First-principles data

Experimentally, InP (F-43m) has an electron mobility of 4600 cm²/(V s) (cubic, -43m, 300 K, undoped) and a hole mobility of 150 cm²/(V s) (cubic, 300 K). When zinc-blende InP (space group F-43m) is calculated with PBEsol on HSE06 bands + SOC, the electron mobility at 300 K (mean over directions) is 3726 cm²/(V s), the electron mobility at 300 K (along the stress) is 3726 cm²/(V s), the electron mobility at 300 K (across the stress, on average) is 3726 cm²/(V s), the hole mobility at 300 K (mean over directions) is 168.3 cm²/(V s), the hole mobility at 300 K (along the stress) is 168.3 cm²/(V s) and the hole mobility at 300 K (across the stress, on average) is 168.3 cm²/(V s).
As measured, unstrained SnS2 (P-3m1) has an electron mobility of 50 cm²/(V s) (single crystal). When 2H-SnS2 ((0001) plane strained biaxially by +0.8%) is calculated with PBEsol on HSE06 bands + SOC, the electron mobility at 300 K (mean over directions) is 75.85 cm²/(V s), the electron mobility at 300 K (in the strained plane, on average) is 79.42 cm²/(V s), the electron mobility at 300 K (normal to the strained plane) is 68.72 cm²/(V s), the hole mobility at 300 K (mean over directions) is 19.61 cm²/(V s), the hole mobility at 300 K (in the strained plane, on average) is 6.176 cm²/(V s) and the hole mobility at 300 K (normal to the strained plane) is 46.46 cm²/(V s).
We ran PBEsol on HSE06 bands + SOC on AlBN2 (space group #156) ((10-10) plane strained biaxially by +2.4%) and found that its electron mobility at 300 K (mean over directions) is 128.9 cm²/(V s), its electron mobility at 300 K (in the strained plane, on average) is 147.5 cm²/(V s) and its electron mobility at 300 K (normal to the strained plane) is 91.72 cm²/(V s).
We ran PBEsol on HSE06 bands + SOC on LiScS2 (space group R-3m) (+0.75% uniaxial strain along [1-100]) and found that its electron mobility at 300 K (mean over directions) is 69.92 cm²/(V s), its electron mobility at 300 K (along the stress) is 70.98 cm²/(V s), its electron mobility at 300 K (across the stress, on average) is 69.38 cm²/(V s), its hole mobility at 300 K (mean over directions) is 33.61 cm²/(V s), its hole mobility at 300 K (along the stress) is 27.02 cm²/(V s) and its hole mobility at 300 K (across the stress, on average) is 36.91 cm²/(V s).
When BeZnSeTe (space group #160) ((0001) plane strained biaxially by -3%) is calculated with PBEsol on HSE06 bands + SOC, the electron mobility at 300 K (mean over directions) is 919.2 cm²/(V s), the electron mobility at 300 K (in the strained plane, on average) is 859.7 cm²/(V s), the electron mobility at 300 K (normal to the strained plane) is 1038 cm²/(V s), the hole mobility at 300 K (mean over directions) is 318.2 cm²/(V s), the hole mobility at 300 K (in the strained plane, on average) is 421.4 cm²/(V s) and the hole mobility at 300 K (normal to the strained plane) is 111.8 cm²/(V s).
Measurements on unstrained ZnO (wurtzite, P63mc) find an electron mobility of 200 cm²/(V s) (bulk). We ran PBEsol on HSE06 bands + SOC on ZnO (space group #216) ((111) plane strained biaxially by -3%) and found that its electron mobility at 300 K (mean over directions) is 271.6 cm²/(V s), its electron mobility at 300 K (in the strained plane, on average) is 250.7 cm²/(V s) and its electron mobility at 300 K (normal to the strained plane) is 313.5 cm²/(V s).
We ran PBEsol on HSE06 bands + SOC on ordered Sc0.5Al0.5N (space group #166) (remark: doubtful) and found that its electron mobility at 300 K (mean over directions) is 517.9 cm²/(V s), its electron mobility at 300 K (in the basal plane) is 504.4 cm²/(V s), its electron mobility at 300 K (along c) is 544.7 cm²/(V s), its hole mobility at 300 K (mean over directions) is 326.8 cm²/(V s), its hole mobility at 300 K (in the basal plane) is 179.3 cm²/(V s) and its hole mobility at 300 K (along c) is 621.7 cm²/(V s).
In the lab, unstrained CdTe (F-43m) shows a hole mobility of 100 cm²/(V s) (maximum value). In the lab, unstrained CdTe (zinc blende, F-43m) shows an electron mobility of 1000 cm²/(V s) (approximate). When CdTe ((001) plane strained biaxially by +3.6%) is calculated with PBEsol on HSE06 bands + SOC, the electron mobility at 300 K (mean over directions) is 1281 cm²/(V s), the electron mobility at 300 K (in the strained plane, on average) is 1269 cm²/(V s), the electron mobility at 300 K (normal to the strained plane) is 1304 cm²/(V s), the hole mobility at 300 K (mean over directions) is 167.4 cm²/(V s), the hole mobility at 300 K (in the strained plane, on average) is 130.1 cm²/(V s) and the hole mobility at 300 K (normal to the strained plane) is 242.0 cm²/(V s).